Calculated properties

Formula & Space group & Theory & Result \\
\hline
Hf6NiPd2 & I4/mcm & DFT-PBE & enthalpy of formation -0.40 eV atom⁻¹ \\
NaAgO & I4/mmm & DFT-PBE & total magnetic moment per atom 0.00 μB/atom \\